Crystal	Space group	System	Method	Remark	Result	experiment
tetragonal B2 C1 Pt2 Y1 (1 1 0)	No. 139	-	r2SCAN	-	vacuum work function 4.36 eV	-
monoclinic As1 In1 S4	No. 10	-	vdW-DF3-opt2	-	net magnetic moment μ 0.00 μ_B/atom	-
Ca3Ni8Pt	R-3m	-	r2SCAN	the magnetic order is undecided	net magnetic moment μ 0.27 μ_B/atom	-
HgGa4Sb4Te	R3m	(11-23) surface	r²SCAN+rVV10	-	surface energy per unit area 0.64 J/m2	-
InGa2Te3	C2/m	-	r²SCAN+rVV10	-	maximum M2 (longitudinal acoustic mode) 3279.58 10⁻¹⁵ s³/kg; maximum Brillouin figure of merit n⁷p²/(ρv) 9080 10⁻⁹ m² s/kg; dn_avg/dP 152.84 10⁻³ per GPa; max. stress optical coefficient (SOC) 191.7 per TPa	-
Ca2NbO4	Pbam	-	harmonic phonons (r²SCAN, with PBEsol+U's Born charges)	-	softest optical mode frequency at the Γ point (r2SCAN, negative for an unstable mode) 105 cm⁻¹; frequency of the top phonon branch at Γ at the r2SCAN level, ignoring LO-TO splitting 695 cm⁻¹; softest cell-doubling zone-boundary phonon in r2SCAN (imaginary frequencies given as negative) -71 cm⁻¹; largest imaginary phonon frequency (r2SCAN, given as negative, 0 if none) -71 cm⁻¹; highest phonon frequency calculated with r2SCAN 699 cm⁻¹	-
Ti3TcRh2	P4/mmm	-	r2SCAN	-	net magnetic moment μ 0.00 μ_B/atom	-
chalcopyrite AgInS2	-	-	r2SCAN	-	mass per unit volume 4.84 g/cm^3; energy above the convex hull of competing phases -31 meV per atom; cohesive energy per atom 3.37 eV/atom	density = 5 g/cm³ (chalcopyrite, low-temperature form)
monoclinic Cs1 Sb1 Se2	No. 14	-	r²SCAN+rVV10	-	net magnetic moment μ 0.00 μ_B/atom	-
rhombohedral La2 Ni1 O6 Os1 (0001)	No. 148	-	r2SCAN	perhaps lowered by a distortion	surface energy per unit area 1.17 J/m2	-
hexagonal Cu3 Si2 Sr1 (10-11)	No. 191	-	r2SCAN	-	surface energy per unit area 0.84 J/m2	-
orthorhombic N2 Pb3 Sr7 (1 0 0)	No. 65	-	r2SCAN	-	vacuum work function 2.73 eV	-
orthorhombic Ag1 Ga1 O2	No. 33	-	HSE06 with spin-orbit coupling	-	conduction-band density of states mass md* on the n-type side 0.31 mₑ; calculated Eg^dir − Eg 0.10 eV	-
rhombohedral Sb3 Sc1 Te6	No. 166	scheme: MBD-FI, parts: layers	HSE06+TS (on r²SCAN+rVV10's structures, with its gain from restacking)	-	exfoliation energy per unit area (HSE06+TS-vdW) 18.0 meV Å⁻²	-
orthorhombic Au1 Rb1 S1 (1 0 0)	No. 63	-	r²SCAN+rVV10	-	VBM depth below vacuum 4.37 eV	-
cubic Au1 Sb1 Sr2	No. 225	-	r2SCAN	-	net magnetic moment μ 0.00 μ_B/atom	-
tetragonal La2 Pb1 S4	No. 122	-	r2SCAN	-	phonon thermal conductivity κph in the direction where it is highest, from the Boltzmann equation with r2SCAN at 300 K 0.83 W m⁻¹ K⁻¹	-
tetragonal Cu6 Fe2 Ge3 S12 Zn1	No. 82	-	r2SCAN	-	net magnetic moment μ 0.00 μ_B/atom	-
monoclinic Ba1 N3 W1	No. 14	-	r2SCAN	-	r2SCAN high-frequency relative permittivity 7.25	-
rock-salt HfN	No. 225	-	Eliashberg theory (on r²SCAN's linear response, with PBEsol's spin-orbit correction)	-	r2SCAN superconducting coherence length in the clean limit, including any spin-orbit correction 55 nm; λep⟨(ħω)²⟩ in r²SCAN, including any correction for spin–orbit coupling 1195 meV²; logarithmic moment ω_log of the Eliashberg spectral function at the r2SCAN level, after any spin-orbit correction 22.2 meV	-
trigonal In2 Mg2 S5	No. 164	-	ensemble Monte Carlo (on r²SCAN's valleys corrected by HSE06)	-	electron velocity roll-off from the peak field Ep to 2E_p 29 %; peak electron drift velocity 1.69 10⁷ cm/s; E-field to attain 90% of max. electron velocity 100 kV/cm; μe along the field (Monte Carlo) 220 cm2/V·s; field strength at which the electron drift velocity vd peaks 140 kV/cm; average carrier energy for electrons under a 100 kV/cm applied field 0.151 eV	-
monoclinic B3 O6 Sb1	No. 5	-	r2SCAN	-	calculated band gap 4.46 eV	-
orthorhombic La2 Sn1 Zn5	No. 63	-	r2SCAN	-	formation energy -0.52 eV/atom	-
orthorhombic Cd1 Cu2 Se2 Si1 Te2	No. 42	-	r²SCAN+rVV10	-	mass per unit volume 5.70 g/cm^3; energy above the convex hull of competing phases 31 meV per atom; cohesive energy per atom 3.40 eV/atom	-